{"compound": "In2Ge4O11", "space_group": "P-1", "method": "r²SCAN+D3(BJ)", "mean atomic volume [Å³ per atom]": 16}